- Co2Fe3Ni3 in P4mm, (110) surface plane, 6.9 Å thin film: DFT-PBEsol work function 4.72 eV